Simulation summary

r²SCAN predicts that a (110)-oriented surface of Tl₂Si₂O₇ (space group #12) has a surface energy per unit area of 0.76 J/m^2. r²SCAN+rVV10 predicts that ordered Hg₀.₂₅Cd₀.₇₅Te₀.₂₅Se₀.₇₅ (space group #160) has a calculated direct gap E_g^dir of 0.50 eV. r²SCAN+U predicts that LiNbO3-type magnesium metatitanate (space group #161) has a density ρ of 3.91 g/cm³ and an E_hull (compound itself excluded from the hull) of 22 meV atom⁻¹. Measurements on MgTiO3 (R-3) find a density of 3.85 g/cm³. r²SCAN+rVV10 predicts that CdZn7P16 (space group Pc) has a magnetization M of 0.00 μB per atom. r²SCAN predicts that a (211)-oriented surface of WAgO₃ (space group #221) (remark: perhaps lowered by a distortion) has a surface energy per unit area of 1.01 J/m^2. r²SCAN+rVV10 predicts that InSe (indium(II) selenide) (space group #58) has a density ρ of 6.12 g/cm³, an E_hull (compound itself excluded from the hull) of 16 meV atom⁻¹ and a cohesive energy E_c of 3.31 eV atom⁻¹. In the lab, InSe (phase not stated) shows a density of 5.55 g/cm³. r²SCAN gives MgCa₄Te₂Se₃ (space group #44) an average volume per atom of 27.4 Å^3/atom. LDA predicts that a (041)-oriented surface of OsErHoB₆ (space group #55) has a surface energy per unit area of 2.77 J/m^2. r²SCAN+rVV10 gives ordered Na₀.₇₅Li₀.₂₅BiSe₂ (space group #166) a density ρ of 6.21 g/cm³, an E_hull (compound itself excluded from the hull) of 6 meV atom⁻¹ and a cohesive energy E_c of 3.15 eV atom⁻¹. RPBE predicts that a (110)-oriented surface of InBa₃O (space group #221) has a RPBE-calculated nitrogen adsorption energy ΔE_N* of 0.02 eV. r²SCAN gives Al₈Th₃La (space group #59) a density ρ of 6.11 g/cm³, an E_hull (compound itself excluded from the hull) of 24 meV atom⁻¹, a cohesive energy E_c of 4.69 eV atom⁻¹ and a DOS at the Fermi level of 0.27 per eV per atom. r²SCAN predicts that a (001)-oriented surface of Au₃Cu₆Ge (space group #11) has a vacuum work function of 4.74 eV. r²SCAN+rVV10 predicts that TaAgF₈ (space group #63) has a shear modulus of 18 GPa and a Young's modulus of 46 GPa. r²SCAN gives Ba₃O₇Te₂ (space group #2) an average volume per atom of 21.1 Å^3/atom. r²SCAN predicts that YHf2Au7 (space group P4/mmm) has a shear modulus of 50 GPa and a Young's modulus of 135 GPa. r²SCAN predicts that Ir₈Ge₇B (space group #6) has an average volume per atom of 14.9 Å^3/atom.